1. wurtzite aluminium nitride (P63mc), Si substituting for Al paired with Mg substituting for Al, charge 0, atom: Si with 4 N at 1.73 to 1.79 Å, part of the defect: r²SCAN ground-state q_Bader(Si) 3.02 e
2. GaN(10-10), with one NH2 on each top Ga and one H on each top N, reaction N-GaMe2* + N2H4 → N-GaMe(NHNH2)* + CH4 (co-reactant's ligand exchange; following N-H* + GaMe3 → N-GaMe2* + CH4; the grafted Ga is bonded to one N and one NH2 of the surface), 0.99 nm² cell: transition-state theory on rev-vdW-DF2//r2SCAN+rVV10 (remark: r2SCAN+rVV10 missed its lab check on barriers) log10(kf/s⁻¹) at 100 °C starting from the adsorbed pre-reaction complex -10.2, log10(kf/s⁻¹) at 200 °C starting from the adsorbed pre-reaction complex -5.3, log10(kf/s⁻¹) at 300 °C starting from the adsorbed pre-reaction complex -2.1, log10(kf/s⁻¹) at 400 °C starting from the adsorbed pre-reaction complex 0.2